gas-phase dissociation LaCl3(NMe3) → LaCl2(NMe3) + Cl by B2GP-PLYP-D3(BJ)//ωB97X-D3(BJ) (remark: not checked against measurements) → bond dissociation energy at 0 K 5.70 eV
gas-phase dissociation AsMe2(NEt2) → AsMe2 + NEt2 by PBE0-D3(BJ)//ωB97X-D3(BJ) (remark: not checked against measurements) → bond dissociation energy at 0 K 2.24 eV